Simulation summary

At the r2SCAN meta-GGA level, chalcostibite copper antimony disulphide (#62) ((001) biaxial strain, ε = -0.8%) shows an E_strained − E_unstrained of 0.901 meV/atom and an average in-plane stress (tensile positive) of -0.869 GPa.
According to MACE-MPA-0 (machine-learned potential), tantalum monoarsenide (TaAs) (#109) ([001], [110] shear strain component = +4.5%) has an E_strained − E_unstrained of 15.01 meV/atom and a shearing stress of 6.052 GPa.